First-principles data

- SbTe5 [P2/m]: r²SCAN root-mean-square band velocity at E$_F$ 11.15 10⁵ m/s, ω$_p$ (E ∥ a) 6.95 eV, plasma frequency for light polarized along b 7.46 eV, plasma frequency along the c axis 4.38 eV, average plasma frequency parallel to the layers calculated with r2SCAN 6.12 eV
- Sc$_4$CaGe$_3$O$_{13}$ [P6$_3$]: r²SCAN D$_{calc}$ 4.25 g/cc, decomposition energy ΔE$_d$ (compound minus competing phases) 116 meV per atom, cohesive energy 6.06 eV per atom
- Rh$_2$TaMg [I4/mmm]: r²SCAN D$_{calc}$ 11.22 g/cc, decomposition energy ΔE$_d$ (compound minus competing phases) 10 meV per atom, cohesive energy 5.75 eV per atom, density of states at the Fermi energy 0.33 per eV per atom
- La$_2$C$_3$N$_6$ [C2/m]: QSGW with the vertex fundamental gap from vertex-corrected quasiparticle self-consistent GW 5.04 eV, minimum direct band gap from QSGW with vertex corrections 5.06 eV